{"formula": "tetragonal Zr8CoNi2", "sg": "I4/mmm", "xc": "r²SCAN", "unsigned quadrupole coupling constant (QCC) of Ni [MHz]": 7.07, "highest ν_NQR(Ni) [MHz]": 3.54}
{"formula": "triclinic C11H11CuNO7", "sg": "P-1", "xc": "HSE", "calculated direct band gap [eV]": 3.38}
{"formula": "trigonal Rb2CeCl6", "sg": "P-3m1", "xc": "HSE", "calculated electronic band gap [eV]": 3.13}
{"formula": "C2H8N8O6", "sg": "P-1", "xc": "r²SCAN+rVV10", "NN H–O separation [Å]": 1.01, "NN H–N separation [Å]": 1.03, "NN O–N separation [Å]": 1.24, "d_NN(N–N) [Å]": 1.30, "NN C–N separation [Å]": 1.35}
{"formula": "monoclinic SrCa2LaTe4", "sg": "P2/m", "xc": "r²SCAN+rVV10", "centre of gravity of the occupied Te 5p states with respect to the Fermi energy [eV]": -3.78}
{"formula": "monoclinic AgTaS3", "sg": "P21/m", "xc": "r²SCAN+rVV10 shifted to the HSE06 gap", "refractive index n for 589 nm light polarised at 15° to the c axis": 3.26, "refractive index for 589 nm light polarised parallel to the b-axis": 3.47, "refractive index at 589 nm in a direction 27° from the a axis": 3.43}
{"formula": "monoclinic Fe3NiSb4", "sg": "P2/m", "xc": "r²SCAN", "remark": "metallic, and in good metals electrons carry most of the heat", "B/G": 1.65, "v_l [km s⁻¹]": 4.29, "transverse speed of sound [km s⁻¹]": 2.48, "v_m [km s⁻¹]": 2.76, "Debye temperature [K]": 312, "κ_ph,min [W/(m K)]": 0.74}
{"formula": "orthorhombic Sn3Te2S", "sg": "Immm", "xc": "r²SCAN+rVV10", "−Re(ε)/Im(ε) at a wavelength of 633 nm": 0.02, "solar absorptance of an opaque sample [%]": 35, "T_lum (film thickness 10 nm) [%]": 10, "spectral width of the hyperbolic regime [eV]": 0.00, "average interband ε₂ between 800 and 2500 nm": 35}
{"formula": "monoclinic Tl3PrY2Se6", "sg": "C2/m", "xc": "HSE", "remark": "4f levels left out", "calculated direct band gap [eV]": 2.18, "calculated band gap with SOC [eV]": 1.69, "calculated minimum vertical band gap in the presence of SOC [eV]": 2.02}
{"formula": "cubic MgGa3", "sg": "Pm-3m", "xc": "r²SCAN", "Ga 4s projected DOS at the Fermi level (states/eV per Ga atom)": 0.10, "Ga 4p projected DOS at the Fermi level (states/eV per Ga atom)": 0.25}
{"formula": "CuTaF6", "sg": "C2/m", "xc": "r²SCAN+rVV10", "density of states effective mass for electrons [m0]": 8.8, "effective density of states at the conduction band edge at 300 K [cm⁻³]": 6.5e+20, "energy distance from the lowest conduction band to the next [eV]": 0.04, "m_h [m0]": 5.1, "DOS effective mass m*_DOS (holes) [m0]": 7.5, "effective valence band density of states (300 K) [cm⁻³]": 5.1e+20}
{"formula": "BiCrS2", "sg": "R-3m", "xc": "r²SCAN", "formation energy from the elements [eV per atom]": -0.76}
{"formula": "La2Ru", "sg": "P42/mnm", "xc": "r²SCAN", "La 5d projected DOS at the Fermi level (states/eV per La atom)": 0.34, "La 4f projected DOS at the Fermi level (states/eV per La atom)": 0.033, "Ru 4d projected DOS at the Fermi level (states/eV per Ru atom)": 0.15}
{"formula": "tetragonal Zr2PdIn", "sg": "P4/mmm", "xc": "r²SCAN", "unsigned quadrupole coupling constant (QCC) of Pd [MHz]": 23.3, "highest ν_NQR(Pd) [MHz]": 6.99, "zz component of the In electric-field-gradient tensor in its principal axis system [×10²¹ V/m²]": -12.5, "(V_xx − V_yy)/V_zz at the In site": 0.00, "unsigned quadrupole coupling constant (QCC) of In [MHz]": 234, "highest ν_NQR(In) [MHz]": 38.9}
{"formula": "rhombohedral Ni2As3", "sg": "R-3c", "xc": "r²SCAN", "plasma energy ħω_p [eV]": 3.60, "root-mean-square Fermi velocity [×10⁵ m/s]": 4.09, "figure of merit ρ_0λ [×10⁻¹⁶ Ω m²]": 16.5, "minimum plasma frequency [eV]": 3.47, "Drude plasma energy (maximum over directions) [eV]": 3.85, "resistivity × MFP along the best axis [×10⁻¹⁶ Ω m²]": 15.6}
{"formula": "C18H16O4", "sg": "P21", "xc": "r²SCAN+rVV10", "mean C Bader volume [Å3]": 9.7, "mean H Bader volume [Å3]": 6.4, "mean O Bader volume [Å3]": 15.9}